Cs2TlCuBr4 in Cmcm by r2SCAN+rVV10 → occupied Cu 3d band center relative to the valence band maximum -0.80 eV, occupation n_4p per Br atom 5.6, occupied Br 4p band center relative to the valence band maximum -2.40 eV
Cr2Y2O7 in I4_1/a by r2SCAN+U → occupation n_4d per Y atom 1.1, occupied Y 4d band center relative to the valence band maximum -3.66 eV, occupation n_3d per Cr atom 3.9, occupied Cr 3d band center relative to the valence band maximum -3.08 eV, occupation n_2p per O atom 4.9, occupied O 2p band center relative to the valence band maximum -3.05 eV
Mg2Pd5Te in Pbam by r²SCAN → DOS at the Fermi level (SOC included) 0.44 per eV per atom
La4Sb2AsN2 in C2/m by r2SCAN+rVV10 (remark: metallic, and in good metals electrons carry most of the heat) → bulk-to-shear modulus ratio 1.77, longitudinal sound velocity 3.61 km/s, transverse speed of sound 2.05 km/s, mean acoustic wave velocity 2.28 km/s, T_Debye 218 K, κ_min 0.44 W/m-K
SrZn2Ge2 in P4/nmm by r²SCAN → atomic volume 20.2 Å³/atom
Pt5Pd2Co in Fmmm by r²SCAN → E_form -0.08 eV atom⁻¹
Sn6Ru4Y in I-42m by r²SCAN → reflectance trough wavelength 610 nm, reflectivity at the dip 43 %
NaAgN2O6 in C2/c by r²SCAN → energy offset between the first and second valence bands 0.00 eV